SrB2O4 (strontium metaborate) (Pbcn, no. 60) by HSE06 hybrid DFT → theoretical bandgap energy 6.84 eV